- ordered Sn₀.₅Ge₀.₂₅Si₀.₂₅ (110) (C2/m), 12.2 Å film with H-terminated surfaces: DFT (PBE) calculated electronic band gap 0.8 eV
- Al6P2As3Sb (Cm), (010) surface, 12.1 Å film: SCAN (remark: doubtful: it includes the strain energy of another functional's geometry) surface energy σ 0.8 J m⁻²
- Heusler LiPd2Ge (Fm-3m), (110) surface, 10.6 Å film: r2SCAN meta-GGA workfunction 4.2 eV
- LaAgO₂ (11-20) (R-3m), 7.6-Å-thick slab: HSE06@PBE calculated electronic band gap 3.9 eV
- Ti3F6Br4Cl2 (C2/m): PW91 (remark: doubtful: it includes the strain energy of another functional's geometry) formation energy from the elements -2.4 eV atom⁻¹
- ordered Ta₀.₂₅Nb₀.₇₅P (Pmm2): PET-OMat-S (machine-learned potential) Debye temperature from elastic constants 523.7 K
- face-centered cubic Ir, neutral hydrogen at an interstitial site, 36-site supercell: AM05 density of states within about 0.4 eV of the Fermi energy 0.957 states/eV per atom
- Cr3Si-type Nb₃Pt, neutral hydrogen at an interstitial site, 32-site supercell: DFT (PBEsol) density of states within about 0.4 eV of the Fermi energy 0.992 states/eV per atom
- Cd₃Se₂S (Cc): r2SCAN meta-GGA m_h* (harmonic average over directions) 0.271 m₀, maximum zone-centre vibrational frequency of the computational cell 271.8 cm^-1, mixing energy relative to CdSe and CdS in the F-43m structure 2.773 meV/atom
- YSc₂In₂N₅ (100) (C2/m), 9.4-Å-thick slab: DFT (PBEsol) average nearest-neighbor distance ⟨d_NN⟩ 2.170 angstrom, z_max − z_min of the slab's atomic positions 8.037 angstrom, shortest nearest-neighbor distance 2.012 angstrom
- ZrTi2N3 (P-3m1), Mn substituting for Ti, 1 in 8: DFT (PBE) a 3.104 angstrom, c 7.556 angstrom, average distance from the dopant site to its 6 nearest neighbors 2.204 angstrom, per-atom volume change ΔV/V_0 0.531 %
- Ga3Al5As4Sb4 (P3m1): PET-OMat-S (machine-learned potential) Voigt–Reuss–Hill shear modulus 30.64 GPa, Young's modulus E in the Hill approximation 76.79 GPa, c11 94.32 GPa, c12 34.38 GPa, c13 23.80 GPa, c33 114.6 GPa